DFT results

Formula; Symmetry; Case; Functional; Result; measured
Fe2Co3Sn; C2/m; -; r2SCAN; bulk modulus K 163 GPa; -
ScSbSe2; C2/m; -; r²SCAN+rVV10; "density ρ 4.95 g/cm^3; ΔE vs. competing phases 71 meV per atom; atomization energy per atom 4.33 eV/atom"; -
Mo2Re2H3; Pbam; (100) surface plane; PBEsol; γ_surf 2.5 J/m^2; -
Li7O2; P-3m1; -; r2SCAN; "density ρ 1.05 g/cm^3; ΔE vs. competing phases 120 meV per atom; atomization energy per atom 3.06 eV/atom; density of states at the Fermi energy 0.18 per eV per atom"; -
HfO(C2O4); I-4m2; -; r²SCAN+rVV10; magnetization M 0.0 μ_B/atom; -
BaSrY2S5; C2/m; -; r2SCAN; formation energy from the elements -2.4 eV/atom; -
ZrNbMn3Al; P63mc; -; r2SCAN; formation energy from the elements -0.2 eV/atom; -
Cr3Fe3BP2; P-62m; -; r2SCAN; "shear modulus 125 GPa; elastic modulus (E) 303 GPa"; -
Cs2O; P42/mnm; -; r2SCAN; "density ρ 4.42 g/cm^3; ΔE vs. competing phases 83 meV per atom; atomization energy per atom 2.43 eV/atom"; Cs2O (R-3m): density 4.65 g/cm³, cohesive energy 2.5 eV per atom
RhZrSbSe5; Pm; non-spin-polarized; r²SCAN+rVV10; "density ρ 5.76 g/cm^3; atomization energy per atom 4.30 eV/atom"; -
Ti2SnO5; P21/c; -; r²SCAN+rVV10; "density ρ 5.03 g/cm^3; ΔE vs. competing phases 24 meV per atom; atomization energy per atom 6.32 eV/atom"; -
Sc2GeTe; R-3m; -; r2SCAN; volume 23 Å3/atom; -
Sr2CrTcO6; R-3; -; r²SCAN+U; "shear modulus 89 GPa; elastic modulus (E) 231 GPa"; -
LiCuMn3Te4; Pna21; -; r2SCAN; "largest altermagnetic band splitting 0.31 eV; average altermagnetic spin splitting 0.082 eV; energy of the lowest non-altermagnetic order relative to the lowest altermagnetic order 12.8 meV per magnetic atom"; -
Co6RhPt; Fm-3m; -; r²SCAN+Gutzwiller; "mass enhancement in the Gutzwiller approximation 1.30; electronic specific heat coefficient per formula unit (Gutzwiller approximation) 53.5 mJ/(mol K²); RMS local magnetic moment along one axis on the most magnetic site (Gutzwiller approximation) 1.47 Bohr magnetons"; -
Cu2SnTaTe5; C2/c; -; r²SCAN+rVV10; formation energy from the elements -0.2 eV/atom; -